Computed values

Q: What does r2SCAN give for Ta$_4$SiC$_2$ (Cmcm, No. 63)?
A: The Ta 5d contribution to N(E$_F$) in states per eV per Ta atom is 0.43, the Si 3p contribution to N(E$_F$) in states per eV per Si atom is 0.093 and the C 2p contribution to N(E$_F$) in states per eV per C atom is 0.082.

Q: What does r2SCAN give for LaY$_7$O$_{12}$ (I2$_1$2$_1$2$_1$, No. 24)?
A: The shear modulus is 61.3 GPa, the modulus of elasticity is 161 GPa, the ν is 0.31, the crystal density is 5.16 g/cc, the K is 144 GPa and the universal anisotropy factor A$_U$ is 0.10.

Task: estimate the r²SCAN+rVV10 result for Sr3Ni2Sb4 (C2/m).
Answer: formation energy per atom -0.76 eV atom⁻¹

Task: estimate the r2SCAN result for Na$_3$YIn$_2$O$_6$ (C2/m, No. 12).
Answer: principal component of the electric field gradient at the yttrium site 6.75 ×10²¹ V/m², Y-site field-gradient asymmetry parameter 0.07, principal component of the electric field gradient at the indium site 3.89 ×10²¹ V/m², In-site field-gradient asymmetry parameter 0.08, In quadrupolar coupling magnitude 72.6 MHz and highest nuclear quadrupole resonance frequency of indium 12.1 MHz

Q: What does r2SCAN give for rhombohedral CoIrTe6 (R-3)?
A: The formation energy per atom is -0.12 eV atom⁻¹.

Q: What does r2SCAN give for Sc$_2$VNi$_9$ (P4/mmm, No. 123)?
A: The Sc 3d contribution to N(E$_F$) in states per eV per Sc atom is 0.064, the V 3d contribution to N(E$_F$) in states per eV per V atom is 0.27 and the Ni 3d contribution to N(E$_F$) in states per eV per Ni atom is 0.43.

Q: What does r²SCAN+rVV10 give for La$_3$BiS$_6$ (R-3, No. 148)?
A: The elastic constant C$_{11}$ is 89.0 GPa, the elastic constant C$_{12}$ is 43.7 GPa, the elastic constant C$_{13}$ is 53.2 GPa, the elastic constant C$_{33}$ is 75.5 GPa, the elastic constant C$_{44}$ is 16.6 GPa and the elastic constant C$_{14}$ is -1.2 GPa.

Task: estimate the r2SCAN result for LaRh$_2$P$_2$ (P4/nmm, No. 129).
Answer: C$_{abs}$/V of a small sphere in water (400–700 nm) 16 μm²/μm³ and C$_{abs}$/V of a small sphere in water (700–1350 nm) 6.4 μm²/μm³